Crystal & Space group & Case & Method & Remark & Result \\
\hline
LaAlS$_3$ & R-3c & uniaxial strain ε = +3% along [1-100] & r2SCAN & - & elastic strain energy 4.662 meV per atom; σ (uniaxial, tension positive) 2.473 GPa \\
Zr$_5$TaSi$_4$ & P4/m & under biaxial strain of -1.2% in the (001) plane & PET-OMAD-S (machine-learned potential) & - & elastic strain energy 3.733 meV per atom; mean in-plane stress σ$_∥$ (positive = tensile) -2.861 GPa \\
Cd$_5$S$_2$Se$_3$ & I4/mmm & uniaxial strain ε = -1.2% along [001] & PET-OMat-S (machine-learned potential) & - & elastic strain energy 0.974 meV per atom; σ (uniaxial, tension positive) -1.142 GPa \\
PdCo$_3$SiGe$_3$ & Cm & (100) in-plane biaxial strain of -2.4%, no out-of-plane cell relaxation & r2SCAN & doubtful & elastic strain energy 18.70 meV per atom \\
A15 niobium-tin & - & uniaxial strain ε = +2.4% along [001] & MACE-MPA-0 (machine-learned potential) & - & elastic strain energy 5.870 meV per atom; σ (uniaxial, tension positive) 4.138 GPa \\
Cs$_2$NaZnF$_6$ & Fm-3m & under biaxial strain of -0.5% in the (111) plane & r²SCAN+SOC & - & elastic strain energy 0.198 meV per atom; mean in-plane stress σ$_∥$ (positive = tensile) -0.425 GPa \\
UNi5 & F-43m & +1% biaxial strain in the (001) plane & MACE-MPA-0 (machine-learned potential) & - & elastic strain energy 1.795 meV per atom; mean in-plane stress σ$_∥$ (positive = tensile) 2.201 GPa \\
CdZn$_4$S$_2$Se$_3$ & Imm2 & under biaxial strain of -2% in the (100) plane & PET-OMat-S (machine-learned potential) & - & elastic strain energy 6.486 meV per atom; mean in-plane stress σ$_∥$ (positive = tensile) -2.242 GPa \\